First-principles data

At the PBE level, ordered Mg$_{0.875}$Zn$_{0.125}$ (P$\bar{6}$m2, hexagonal) (remark: doubtful) shows a density of states within about 0.4 eV of the Fermi level of 0.364 states/eV per atom.
According to r2SCAN, a neutral N vacancy in TaNbN2 (Imm2) (32-atom cell) (remark: doubtful) has a density of states within about 0.4 eV of the Fermi level of 0.167 states/eV per atom.
At the r²SCAN+D3(BJ) level, the neutral O interstitial in LuTiSi (P4/nmm, tetragonal) (24-atom cell) shows a density of states within about 0.4 eV of the Fermi level of 0.706 states/eV per atom.
At the r2SCAN level, a neutral Pd-on-Si antisite defect (site 1 of 2) in Pd$_2$Si (P31m, trigonal) (27-atom cell) shows a density of states within about 0.4 eV of the Fermi level of 0.321 states/eV per atom.
According to revPBE, Si-site Ge (site 3 of 4) in LaPtInSi$_2$ (Pmm2, orthorhombic) (25% Ge) has a density of states within about 0.4 eV of the Fermi level of 0.369 states/eV per atom.
At the PBEsol level, Y-site Hf in YRh$_3$B (R$\bar{3}$m, rhombohedral) (1 in 7) (remark: doubtful) shows a density of states within about 0.4 eV of the Fermi level of 0.498 states/eV per atom.
According to LDA, the neutral Mo vacancy in C15 ZrMo$_2$ (24-atom cell) has a density of states within about 0.4 eV of the Fermi level of 0.877 states/eV per atom.
According to LDA, ordered Sn$_{0.25}$Si$_{0.25}$Ge$_{0.5}$ (Pmm2, orthorhombic) has a density of states within about 0.4 eV of the Fermi level of 0.042 states/eV per atom and an energy of mixing from SnGe and SiGe in the Pmma structure of 42.67 meV/atom.
According to PBEsol, a neutral O interstitial in Mn3PtNi2Sb3 (P3m1) (36-atom cell) has a density of states within about 0.4 eV of the Fermi level of 0.337 states/eV per atom, a spin polarisation near the Fermi level of 45.24 %, a net spin moment of the cell of 46.83 μB and a largest spin moment on one atom of 3.643 μB.
According to LDA, CoNiSi$_4$ (C2/m, monoclinic) has a density of states within about 0.4 eV of the Fermi level of 0.189 states/eV per atom.
At the PBE level, W-site Hf in ordered W$_{0.5}$Mo$_{0.5}$GeSi (Amm2, orthorhombic) (25% Hf) shows a density of states within about 0.4 eV of the Fermi level of 0.257 states/eV per atom.
At the r2SCAN level, Cd-site In in monteponite (CdO) (12.5% In) shows a density of states within about 0.4 eV of the Fermi level of 0.059 states/eV per atom.